Computed values

Calculations on gaseous AlMe2(C2H4) (name: (ethylene)dimethylaluminium) with ωB97M-V//ωB97X-D3(BJ) (remark: not checked against measurements) yield an EA_adiab of 1.27 eV. Calculations on gaseous ZrEtCl2 (name: dichloro(ethyl)zirconium) with PBE0-D3(BJ)//ωB97X-D3(BJ) (remark: not checked against measurements; a ground state's spin is unsure) yield an adiabatic electron affinity including structural rearrangement of the anion of 0.88 eV and a vertical detachment energy of the rearranged anion of 1.05 eV. With PBE0-D3(BJ)//ωB97X-D3(BJ), we obtain for gaseous SiFBr3 (name: tribromofluorosilane) (remark: not checked against measurements) an EA_adiab of 1.18 eV and a vertical electron detachment energy of the anion of 2.91 eV. With ωB97M-V//ωB97X-D3(BJ), we obtain for gaseous GaMe2(CH2SiMe3) (name: dimethyl(trimethylsilylmethyl)gallium) (remark: not checked against measurements; the ion is at best metastable) an EA_adiab of -0.04 eV and a vertical electron detachment energy of the anion of 0.74 eV. Calculations on gaseous SnH2(NH2)2 (name: diamidodihydridotin) with B2GP-PLYP-D3(BJ)//ωB97X-D3(BJ) (remark: not checked against measurements; the ion is at best metastable) yield an EA_adiab of -0.28 eV and a vertical electron detachment energy of the anion of 1.04 eV. With ωB97M-V//ωB97X-D3(BJ), we obtain for gaseous Si(iBu)F3 (name: trifluoro(isobutyl)silane) (remark: the ion is at best metastable; a dipole-bound anion wouldn't show in this basis) an EA_adiab of -0.86 eV. With ωB97M-V//ωB97X-D3(BJ), we obtain for gaseous Hf(vinyl)(OMe)2 (name: dimethoxo(vinyl)hafnium) (remark: not checked against measurements) an EA_adiab of 0.26 eV. With ωB97M-V//ωB97X-D3(BJ), we obtain for gaseous W(iPr)Cl4 (name: tetrachloro(isopropyl)tungsten) (remark: not checked against measurements) an EA_adiab of 3.06 eV. With ωB97M-V//ωB97X-D3(BJ), we obtain for gaseous ZrF3(OMe2) (name: (dimethyl ether)trifluorozirconium) (remark: not checked against measurements) an EA_adiab of 0.46 eV. Calculations on gaseous Nb(OMe)3 (name: trimethoxoniobium) with B2GP-PLYP-D3(BJ)//ωB97X-D3(BJ) (remark: not checked against measurements; spin-contaminated) yield an EA_adiab of -0.16 eV and a vertical electron detachment energy of the anion of 0.24 eV. With PBE0-D3(BJ)//ωB97X-D3(BJ), we obtain for gaseous CrI (name: chromium monoiodide) (remark: not checked against measurements; a ground state's spin is unsure) an EA_adiab of 1.38 eV. Calculations on gaseous MoCp2H2 (name: bis(cyclopentadienyl)dihydridomolybdenum) with r2SCAN-D4//ωB97X-D3(BJ) (remark: not checked against measurements; the ion is at best metastable) yield an EA_adiab of -0.41 eV and a vertical electron detachment energy of the anion of 0.69 eV. Calculations on gaseous Mn(CO)3 (name: tricarbonylmanganese) with PBE0-D3(BJ)//ωB97X-D3(BJ) (remark: not checked against measurements; a ground state's spin is unsure) yield an EA_adiab of 1.35 eV. Calculations on gaseous Ta(iPr)F3 (name: trifluoro(isopropyl)tantalum) with ωB97M-V//ωB97X-D3(BJ) (remark: not checked against measurements) yield an adiabatic electron affinity including structural rearrangement of the anion of 1.19 eV. With B2GP-PLYP-D3(BJ)//ωB97X-D3(BJ), we obtain for gaseous NiF (name: nickel monofluoride) (remark: not checked against measurements; a ground state's spin is unsure) an EA_adiab of 0.96 eV. With r2SCAN-D4//ωB97X-D3(BJ), we obtain for gaseous IrH(CO) (name: carbonylhydridoiridium) (remark: not checked against measurements; includes a large, rough spin-orbit shift) an EA_adiab of 2.01 eV.